Calculated properties

Task: estimate the r2SCAN+D3 result for zinc-blende CdSe in F-43m.
Answer: heat of formation -0.74 eV/atom
Measurements on CdSe (hexagonal, P63mc) find a formation enthalpy of -144.8 kJ/mol (298 K).

Task: estimate the DFT-r2SCAN result for tetragonal EuIrGe3 in I4mm.
Answer: C33 175 GPa, C44 43.1 GPa and C66 45.4 GPa